crystal	space group	system	method	remark	net spin moment [μB/atom]
Br6CrMgRb	-	(11-20) surface slab, about 10 Å thick, with I for the outermost Br	DFT (PBEsol)	-	0.33
WCoGe	P-62m	(10-10) surface, 20.7 Å film	HSE06 hybrid DFT	-	0.54
(110)-oriented GaMn2W surface	Fm-3m	6.2 Å film	r2SCAN meta-GGA	-	1.46
(010)-oriented BiMnO4 surface	Cmmm	13.5 Å film	r²SCAN+rVV10	-	0.50
scheelite-type neodymium orthoarsenate	-	-	SCAN+rVV10	-	0.50
Cl3F3Tl2V	Fmm2	-	SCAN+rVV10	-	0.11
Ru4Ag2CuNi5	Cm	-	HSE06 hybrid DFT	-	1.01
MnSi2	I4/mmm	-	LDA (VWN)	-	0.29
YMn2Si	R3m	(11-20) surface, 11.5 Å film	DFT (PBEsol)	-	0.28
Ir5Co4	I4/mmm	(100) surface, 7.8 Å film	r2SCAN meta-GGA	not the ground state	1.09
(10-11)-oriented Fe6Ge4Mg surface	R-3m	4.2 Å film	DFT (PBEsol)	-	1.00
(001)-oriented Cr2HfN5Zr2 surface	C2/m	9.8 Å film	r2SCAN meta-GGA	-	0.64
HfNi8	I4/mmm	(110) surface, 10.7 Å film	vdW-DF-C09	-	0.25
GdPdBi	F-43m	(110) surface, 11.8 Å film	PBEsol+U	-	2.34
(001)-oriented Co2IrW surface	Cmcm	8.3 Å film	r2SCAN meta-GGA	-	0.47
AlCr5	Cmmm	-	optB86b-vdW	doubtful	0.41